Calculated properties

- rutile GeO2 (space group P42/mnm, tetragonal), arsenic-vacancy pair (As_Ge–V_Ge), charge -2, spin 1/2, about C1 symmetry, nucleus: Ge with 6 O at 1.87 to 1.92 Å, 1.92 Å from the atom with the most spin: DD-PBE0 on HSE06 geometries e²qQ/h of ⁷³Ge 13.7 MHz, spin-up minus spin-down electron count in the atom's Voronoi cell -0.008 electrons